DFT results

r2SCAN+rVV10 gives triclinic Nb2Se9 (P-1) an elastic constant (C44) of 17.6 GPa, an elastic constant (C55) of 13.2 GPa, an elastic constant (C66) of 13.9 GPa, an elastic constant (C14) of 4.2 GPa, an elastic constant (C15) of 9.8 GPa and an elastic constant (C16) of 7.6 GPa.
r2SCAN+rVV10 gives orthorhombic cadmium(II) telluride (Pnma) an elastic constant (C44) of 15.7 GPa, an elastic constant (C55) of 9.2 GPa and an elastic constant (C66) of 13.2 GPa.
DFT-r2SCAN gives tetragonal ScZr2Ni2 (P4/mbm) an elastic constant (C11) of 154 GPa, an elastic constant (C12) of 120 GPa, an elastic constant (C13) of 90.0 GPa, an elastic constant (C33) of 180 GPa, an elastic constant (C44) of 38.3 GPa and an elastic constant (C66) of 52.3 GPa.
r2SCAN+U predicts that orthorhombic CaNi2Fe(PO4)3 (Imma) has an elastic constant (C11) of 233 GPa, an elastic constant (C12) of 72.3 GPa, an elastic constant (C13) of 76.9 GPa, an elastic constant (C22) of 233 GPa, an elastic constant (C23) of 63.7 GPa and an elastic constant (C33) of 206 GPa.
DFT-r2SCAN gives tetragonal CoRu3Ga4 (P4/mmm) an elastic constant (C11) of 298 GPa, an elastic constant (C12) of 161 GPa, an elastic constant (C13) of 157 GPa, an elastic constant (C33) of 320 GPa, an elastic constant (C44) of 117 GPa and an elastic constant (C66) of 125 GPa.
DFT-r2SCAN gives CuCrZrS4 (P2/m) an elastic constant (C11) of 113 GPa, an elastic constant (C12) of 42.3 GPa, an elastic constant (C13) of 45.5 GPa, an elastic constant (C22) of 156 GPa, an elastic constant (C23) of 45.2 GPa and an elastic constant (C33) of 149 GPa.
r2SCAN+rVV10 predicts that orthorhombic BaSn2S5 (Pccn) has an elastic constant (C11) of 106 GPa, an elastic constant (C12) of 32.3 GPa, an elastic constant (C13) of 19.2 GPa, an elastic constant (C22) of 65.5 GPa, an elastic constant (C23) of 27.5 GPa and an elastic constant (C33) of 47.0 GPa.
DFT-r2SCAN gives trigonal ScMg3Co8 (P3m1) an elastic constant (C11) of 209 GPa, an elastic constant (C12) of 107 GPa, an elastic constant (C13) of 76.5 GPa, an elastic constant (C33) of 226 GPa, an elastic constant (C44) of 38.7 GPa and an elastic constant (C14) of -6.8 GPa.